Computed values

r²SCAN predicts that diffusion of the pair of substitutional Sn and a vacancy on Si sites along the (131) twin boundary in C54 TiSi2 (cell setting with a < b < c) (remark: not checked against measurements) has a ΔE_seg (reference: same defect in bulk TiSi2, negative = segregation favored) of -1.46 eV.